When the germanium–zinc complex (GeGa–ZnGa) in β-Ga2O3 (lowest formation energy configuration for each q) is calculated with HSE (remark: not checked against measurements), the relaxation volume of the defect with charge +1, electron chemical potential at the VBM is 3.2 Å3 and the relaxation volume for q = +1, E_F at the CBM is 10.6 Å3.
We ran ωB97M-V/C-PCM//B3LYP-D4 on the aqueous oxidation of the Si-Si bond of SiH2(OH)-SiH3 (a silicon cluster model) by peracetic acid with HF (3 additional explicit water molecules, 1 M preassociated etchant, stepwise oxidation) (remark: this method missed its lab check; the change with temperature is unreliable) and found that its per-bond log10 TST rate (rate in s⁻¹) for 1 M preassociated etchant at T = 80 °C is -2.1.
We ran HISS on an O vacancy plus added NH near the interface between amorphous Al2O3 and the amorphous InGaZnO4 beneath it (d_int = 0.7 Å (in a-InGaZnO4, from interface #2)) (remark: one site in one model; the passivant doesn't stay bonded at the defect; includes a wider rearrangement of the stack; an unsure charge correction; the same calculation in HSE06 missed its lab check) and found that its +6/+2 trap level above the valence band edge of amorphous InGaZnO4 is 1.43 eV.
When the boron–beryllium complex (B_{Ga}–Be_{i}) in GaN (charge 0, C1 but nearly Cs symmetry, local vibrational mode: the 2nd highest of 13) is calculated with PBEsol at r2SCAN's lattice, the ν_harm is 984 1/cm.
We ran rev-vdW-DF2 on atomically adsorbed hydrogen on C-covered Al3Ti(110) (Al-terminated, initial C coverage 12.1 per nm²) (slab cell with a surface area of 1.4 nm²) (remark: the surface itself rearranges; the layer rearranges into a lower form than its reference; the layer has a lower arrangement that the search missed; the search may have missed a lower arrangement of the layer; may include a further rebuilding of the surface) and found that its d_min(H–Al), adsorbate H to surface Al is 1.72 Å.
When the aqueous cleavage of the Zn-O bond of Zn(OH)(H2O)2-OZn(OH)(H2O)2 (a cluster model of an oxide of In, Ga, Zn or Sn, such as IGZO or ITO) by H2SO4 (3 further explicit waters, etchant at 1 mol/L, its parts already together, a path on which the metal first binds the new group) is calculated with ωB97M-V/SMD//B3LYP-D4 (remark: this method missed its lab check; includes the metal's uptake of water; the metal may hold too few waters; forms with a further bridge, which can be much lower, were left out), the TS2 electronic energy (Zn-O bond breaks, vs. free reactants) is -173.7 kJ/mol.
We ran GGA-PBEsol on the band of the umbrella of CH3 bonded to Si (3 modes per cell) at the reacting site before the step O-SiMe3* + Si2Cl6 → O-Si(SiCl3)Cl2* + SiMe3Cl (earlier: SiMe3(NMe2) binds at O-H and loses NMe2 as HNMe2; SiCl3 = trichlorosilyl) on α-cristobalite SiO2(101) with a single-silanol density of 4.9 nm⁻² (1.6 nm² per periodic cell) (remark: such values missed their lab check in r2SCAN+rVV10) and found that its ω_harm (intensity-weighted mean) is 1216 1/cm.
When an O atom (of a hydroxyl; neighbours Zn at 1.91 Å (which has 4 O), Zn at 1.96 Å (4 O); H at 0.984 Å; 0.98 Å from the defect) at interstitial H (charge +1; as a hydroxyl; nearest metals Zn at 2.3 Å, Zn at 2.4 Å, Ga at 2.5 Å, Zn at 2.8 Å and Zn at 3.0 Å) in amorphous Ga-Zn mixed oxide with a molar Ga-to-Zn ratio of 1:2 is calculated with LAK with a full core hole on r2SCAN geometries (remark: such values missed their lab check; a learned potential made the glass), the O K-edge XANES onset shift (same atom, with defect minus without) is 1.67 eV and the O K-edge absorption centroid shift relative to the same atom without the defect is 1.12 eV.